r2SCAN+rVV10 gives Mg and Ta co-doped wurtzite AlN (33.3% and 16.7% of cation sites, respectively) (stress-free, single Al24Mg16Ta8N48 special quasirandom structure, collective polarization reversal through the hexagonal-BN-like intermediate) (remark: this method missed its lab check; real films switch at far lower fields) an ideal coercive field from the steepest point of the switching energy profile, forward of 4.5 MV/cm and an intrinsic coercive field from the maximum slope of the switching path, backward of 6.1 MV/cm.

CCSD(T) with measured sublimation enthalpies and rev-vdW-DF2's formation energy of the solid gives the reaction 2 NiCp2(g) + Si2H6(g) → Ni2Si(s) + cyclo[CH(SiH3)CHCHCHCH](g) + 3 CpH(g) a ΔHr at 298 K of -2.34 eV.

HSE06 on r2SCAN geometries gives an O atom (bonded to 3 In and 1 Ga; 3.34 Å from the defect) at an O vacancy holding one H (charge +1; as H on metal; the missing O was bonded to 2 In and 1 Ga; nearest metals Ga at 1.9 Å, In at 2.3 Å, In at 2.6 Å, Zn at 2.8 Å and In at 3.1 Å) in amorphous InGaZnO4 generated with a cooling rate of 270 K/ps (remark: such values missed their lab check; a learned potential made the glass) an oxygen-17 quadrupolar coupling C_Q of 1.98 MHz.

scalar-relativistic ωB97M-V predicts that the isolated neutral K–Sr diatomic system (lowest state found, E(AB) − E(A) − E(B)) (remark: not checked against measurements) has an E_int at R = 3.25 Å of 0.484 eV, an E_int at R = 3.5 Å of 0.188 eV, an E_int at R = 3.75 Å of 0.016 eV and an E_int at R = 4 Å of -0.071 eV.